Simulation summary

Task: estimate the PBEsol result for SrAu2In in P63/mmc.
Answer: bulk modulus 60 GPa

Task: estimate the HSE06 result for a (101) film of Ti4SiBi2 (about 9 Å thick (on the ordered crystal's own axes), with Hf for the outermost Ti).
Answer: work function 3.58 eV

Task: estimate the LDA result for the neutral H interstitial in Ga2 La5 Sn1 in I4/mcm, no. 140 (32-atom cell, from the pure elements) (remark: doubtful: it includes the strain energy of another functional's geometry).
Answer: formation energy -1.01 eV

Task: estimate the HSE06 result for a neutral P interstitial in In1 Na1 P1 in C2/m, no. 12 (36-atom cell, from the pure elements) (remark: doubtful: it includes the strain energy of another functional's geometry).
Answer: formation energy 1.23 eV

Task: estimate the PBEsol result for a substitutional In impurity at the Hf site in Hf3 La2 O9 in I23, no. 197 (1 in 6).
Answer: substitution energy 7.76 eV

Q: What does HSE12 give for a (100) film of MgZn3O4 (about 11 Å thick, with Cu for the outermost Zn)?
A: The largest spin moment on one atom is 0.817 μB.

Q: What does r2SCAN+D3(BJ) give for a neutral S-on-Au antisite (site 1 of 2) in Au4 S3 Tl2 in Pmmn, no. 59 (36-atom cell, from the pure elements)?
A: The formation energy is 1.26 eV.

Q: What does HSE06 give for a substitutional Hg impurity at the Ga site in chalcopyrite CuGaSe2 (1 in 8)?
A: The calculated widest gap near the Fermi level is 1.199 eV and the calculated gap between filled and empty levels is 0.000 eV.
In the lab, undoped CuGaSe2 (chalcopyrite, I-42d) shows a band gap of 1.68 eV (300 K).

Q: What does HSE06+D3(BJ) give for a neutral P vacancy in ZrP2O6F2 in P-3 (33-atom cell) (remark: doubtful)?
A: The net spin moment of the cell is 5 μB.

Task: estimate the PBEsol result for Pt1 V7 in I4/mmm, no. 139.
Answer: lowest optical phonon at the zone centre (negative if imaginary) 143.0 cm⁻¹

Task: estimate the r2SCAN result for Ga3 N1 P2 in I-4m2, no. 119.
Answer: lattice constant a 3.651 Å, lattice constant c 15.26 Å, density 4.655 g/cm³, mean distance to the nearest neighbour 2.192 Å and shortest distance between two atoms 2.076 Å

Q: What does HSE06 give for Cs1 Mo2 O8 Sc1 in P-3m1, no. 164?
A: The calculated widest gap near the Fermi level is 5.222 eV and the calculated gap between filled and empty levels is 5.222 eV.

Task: estimate the HSE06 result for a substitutional B impurity at the Ga site in cubic GaP (1 in 27).
Answer: calculated widest gap near the Fermi level 2.257 eV and calculated gap between filled and empty levels 2.257 eV
Experimentally, undoped GaP (zincblende, F-43m) has a band gap of 2.25 eV (300 K).

Task: estimate the PBEsol result for a (100) film of RhCo2Pt (about 7 Å thick, with Ru for the outermost Co).
Answer: mean distance to the nearest neighbour 2.550 Å, height between the outermost atoms 5.613 Å and distance from a replaced site to the nearest atom of the rest of the film 2.573 Å

Q: What does r2SCAN+rVV10 give for Pd substituting for Al (next to 8 Al and 4 Ti) in TiAl2 in I41/amd (1 in 16)?
A: The substitution energy is -0.73 eV.

Task: estimate the HSE06 result for the (101) Pt1 Ta1 surface in P4/mmm, no. 123 (4.6 Å film).
Answer: calculated band gap 0.00 eV
Measurements on bulk Pt1 Ta1 (phase not stated) find a band gap of 0 eV (a metal, no gap).

Q: What does PBEsol give for a substitutional Ru impurity at the Fe site in Co3 Fe1 in P-3m1, no. 164 (12.5% Ru)?
A: The lattice constant a is 2.460 Å, the lattice constant c is 15.76 Å, the mean distance from the doped site to its 12 nearest neighbours is 2.450 Å and the change in volume per atom is 1.154 %.

Q: What does PBEsol give for Bi4 Ca4 Cs2 K1 Rb1 in I4mm, no. 107 (remark: doubtful)?
A: The static dielectric constant is 12.8.

Task: estimate the r2SCAN result for the (101) surface of Ta2Sn in I4/mmm (9.8 Å film).
Answer: mean distance to the nearest neighbour 2.775 Å, distance between the film's outermost nuclei 8.259 Å and shortest distance between two atoms 2.680 Å

Task: estimate the PBEsol result for a substitutional As impurity at the Se site (site 2 of 2) in Cr1 Na1 Se2 in R3m, no. 160 (1 in 14).
Answer: net spin moment of the cell 20 μB and largest spin moment on one atom 2.901 μB

Task: estimate the PBEsol result for La5 Ru1 Sn2 in Pbam, no. 55.
Answer: lowest optical phonon at the zone centre (negative if imaginary) 30.03 cm⁻¹

Task: estimate the r2SCAN result for Ca4 N1 Pd2 in I4/mmm, no. 139.
Answer: density of states within about 0.4 eV of the Fermi level 0.424 states/eV per atom

Q: What does LDA give for the (100) C1 In1 Zr3 surface in C2/m, no. 12 (9.7 Å film)?
A: The surface energy is 1.92 J/m2.

Task: estimate the r2SCAN result for Ga2 Se4 Zn1 in Fd-3m, no. 227.
Answer: longitudinal speed of sound in a polycrystal 4.500 km/s, transverse speed of sound in a polycrystal 2.328 km/s and elastic Debye temperature 277.8 K